rev-vdW-DF2 gives BH adsorbed on Mo(110) precovered with 8.9 Cl per nm² (1.12 nm² cell) a shortest bond from adsorbate B to surface Mo of 2.16 Å and a B-H bond length within the adsorbate of 1.21 Å.